Simulation summary

crystal  space group  functional  density [g/cm³]  energy above competing phases [meV/atom]  cohesive energy [eV/atom]  states at Fermi level [per eV per atom]
CoNi₂Sc₂Si  Cmcm  DFT (r2SCAN)  6.05  15  5.10  0.57